First-principles data

formula	functional	remark	result
Nb3Ir on amorphous Al2O3	r2SCAN	a learned potential made the glass	workfunction of the detached gate metal 3.831 eV; unrelaxed W_ad 2.891 J/m2
a-HfO₂ with a crystalline Tc metal gate, with 4.5 O/nm² at the interface	r2SCAN	a learned potential made the glass	workfunction of the detached gate metal 5.482 eV; unrelaxed W_ad 2.668 J/m2
a-HfO₂ with a Ti₃Tl metal gate	r2SCAN	a learned potential made the glass	workfunction of the detached gate metal 3.514 eV; unrelaxed W_ad 2.747 J/m2
a-HfO₂ with a crystalline Ir metal gate	r2SCAN	a learned potential made the glass	workfunction of the detached gate metal 5.531 eV; unrelaxed W_ad 1.379 J/m2
a-Al₂O₃ with a Pb₃La metal gate	r2SCAN	a learned potential made the glass	workfunction of the detached gate metal 3.064 eV; unrelaxed W_ad 1.044 J/m2
a-HfSiO₄ with a largely disordered HfIr metal gate, with 7 O/nm² at the interface	r2SCAN	a learned potential made the glass	workfunction of the detached gate metal 4.125 eV
a-Al₂O₃ with a largely disordered Sc₃W metal gate, with 4.5 O/nm² at the interface	r2SCAN	a learned potential made the glass	workfunction of the detached gate metal 3.178 eV
a-Al₂O₃ with a largely disordered RuZr metal gate, with 4.5 O/nm² at the interface	r2SCAN	a learned potential made the glass	workfunction of the detached gate metal 3.747 eV
a-ZrO₂ with a crystalline W₃HfN₄ metal gate, with 7 O/nm² at the interface	r2SCAN	a learned potential made the glass	workfunction of the detached gate metal 5.914 eV
a-ZrO₂ with a Ca₃Ru metal gate	r2SCAN	a learned potential made the glass	workfunction of the detached gate metal 2.794 eV
a-HfO₂ with a Zr metal gate	r2SCAN	a learned potential made the glass	workfunction of the detached gate metal 3.402 eV; unrelaxed W_ad 3.757 J/m2
a-Al₂O₃ with a largely disordered Ta₃Sr metal gate, with 7 O/nm² at the interface	r2SCAN	a learned potential made the glass	workfunction of the detached gate metal 2.815 eV
a-HfO₂ with a crystalline HfTa metal gate, with 2 O/nm² at the interface	r2SCAN	a learned potential made the glass	workfunction of the detached gate metal 3.855 eV; unrelaxed W_ad 3.541 J/m2
a-Al₂O₃ with a LaTa metal gate	r2SCAN	a learned potential made the glass	workfunction of the detached gate metal 2.722 eV; unrelaxed W_ad 2.721 J/m2
crystalline Pt3W on amorphous HfO2	r2SCAN	a learned potential made the glass	workfunction of the detached gate metal 5.240 eV; unrelaxed W_ad 2.748 J/m2
a-HfO₂ with a BaCr metal gate	r2SCAN	a learned potential made the glass	workfunction of the detached gate metal 2.539 eV; unrelaxed W_ad 2.863 J/m2